Calculated properties

When substitutional Ag on the C site in Si2CN4 (No. 41) is calculated with DFT (r2SCAN), the distance between Ag and its nearest neighbor N in the +1 charge state is 1.98 angstrom, the off-center distance of the Ag dopant, charge state +1 is 1.34 angstrom, the distance between Ag and its nearest neighbor N in the -1 charge state is 1.88 angstrom, the off-center distance of the Ag dopant, charge state -1 is 0.73 angstrom, the distance between Ag and its nearest neighbor N in the -2 charge state is 1.98 angstrom and the off-center distance of the Ag dopant, charge state -2 is 0.80 angstrom.